DFT (LDA) run on MgZnTe2 (space group No. 156), +1% biaxial strain in the (0001) plane finished: cell volume per atom = 30.4 Å3/atom
DFT-r2SCAN run on Ge2BiSb3Te8 (space group Cm), at 4 GPa finished: cell length a = 26.13 Å, cell length b = 4.183 Å, c-axis length = 7.306 Å, density ρ = 7.270 g/cm³, mean nearest-neighbour distance = 2.941 Å, d_min(Sb–first shell) = 2.964 Å
DFT-PBEsol run on Ta2NbC3 (space group No. 143) finished: mean density of states in a window of roughly ±0.4 eV centred on EF = 0.523 states/eV per atom
DFT-PBE run on MoNbAl4 (space group No. 3) finished: cell volume per atom = 16.2 Å3/atom
DFT-PBE run on Zr2GaBiTe2 (space group P-4m2) (remark: doubtful) finished: mean density of states in a window of roughly ±0.2 eV centred on EF = 0.215 states/eV per atom
PET-OMat-S (machine-learned potential) run on Cu2Al3 (space group No. 164), +0.8% biaxial strain in the (0001) plane finished: strain energy = 1.315 meV/atom, mean in-plane stress σ∥ (positive = tensile) = 1.693 GPa
DFT-PBE run on LaPd2Ge2 (space group I4/mmm), +1% uniaxial strain along [100] finished: cell volume per atom = 20.2 Å3/atom
DFT-PBEsol run on hafnium titanate (HfTiO4) (space group No. 115), at 12 GPa (remark: doubtful) finished: effective mass of electrons = 0.96 m_e
DFT (LDA) run on Sn2Si6C5Ge3 (space group P3m1) (remark: doubtful: it includes the strain energy of another functional's geometry) finished: ΔHf = 0.28 eV/atom
LAK run on PtNi3Ge4 (space group No. 65) finished: mean density of states in a window of roughly ±0.2 eV centred on EF = 0.432 states/eV per atom
DFT-PBE run on TiCo2Mn (space group No. 225) finished: mean density of states in a window of roughly ±0.2 eV centred on EF = 0.471 states/eV per atom, Fermi-surface average of vF = 3.038 10⁵ m/s, spin polarization around the Fermi energy = 61.29 %, largest atomic spin magnetic moment = 3.056 μB
DFT-PBE run on TiPt3Si4 (space group No. 6), at 4.5 GPa finished: mean density of states in a window of roughly ±0.2 eV centred on EF = 0.566 states/eV per atom